First-principles data

crystal	symmetry	theory	result
HgGa2Br6	C2/c	r²SCAN+rVV10	NN Ga–Br separation 2.26 Å; smallest mercury–mercury separation d_min 3.20 Å
Ag2ZnO2	P4_32_12, #96	r2SCAN meta-GGA	NN Zn–O separation 1.95 Å; NN Ag–O separation 2.15 Å